DFT results

C26H42N4 in P-1 was studied in r2SCAN+rVV10 shifted to the HSE06 gap, where its refractive index at 589 nm in a direction 35° from the b axis equals 1.62, its index of refraction at 20° to the a-axis for a wavelength of 589 nm equals 1.70 and its n(589 nm) at 43° from c equals 1.77.